DFT results

Q: What does r²SCAN give for Zn occupying Mo sites at a symmetric tilt boundary in C11b MoSi<sub>2</sub> (boundary plane (112), tilt axis [1-10]) (1.22 solutes per nm² of boundary)?
A: The shortest Zn-Si distance is 2.53 Å, the shortest Zn-Mo distance is 2.98 Å and the expansion normal to the boundary, relative to the clean one is 0.06 Å.